P at the Σ5 (310)[001] symmetric tilt grain boundary in bcc W, interstitial occupancy, solute areal density of 3.15×10¹⁴ cm⁻²; r²SCAN (remark: the solute changed the boundary's structure); closest P-W approach 2.42 angstrom; Bader charge of the P solute -1.42 e; expansion normal to the boundary relative to the clean boundary 0.24 angstrom